DFT results

Calculations on a (11-20)-oriented CoNiSi4 surface (space group No. 166) (3.8 Å film) with DFT (PBEsol) yield a N(E) within ~0.2 eV of EF of 0.501 states/eV per atom.
Calculations on a sheet of MoReS4 (space group No. 59) (4 layers) with PBE+D3(BJ) yield a cleaving energy of 0.61 J/m².